Simulation summary

Compound	Case	Method	Remark	Mass-weighted displacement ΔQ between the charge states (+4/+3) [amu^½ Å]	Largest displacement of an atom between the charge states (+4/+3) [Å]
4H-silicon carbide	Ti_i center, μ_tot(q = +4) = 0 μB, μ_tot(q = +3) = 1 μB	HISS	an unsure charge correction	1.22	0.13